Calculated properties

crystal	symmetry	system	functional	remark	surface energy [J/m2]
Ca2MgO3	P-3m1, #164	(11-20) surface plane, slab thickness = 6.5 Å	sX-LDA	doubtful: it includes the strain energy of another functional's geometry	1.68
FeCoPt4Ni4	P4mm, #99	(110) surface plane, slab thickness = 5.6 Å	GGA-PBEsol	-	2.49
SrNiO3	Pnma, #62	(001) surface plane, slab thickness = 5.3 Å	r²SCAN	-	0.92
InGa3Al2N6	P31m, #157	(10-10) surface plane, slab thickness = 4.8 Å	HSE	-	2.16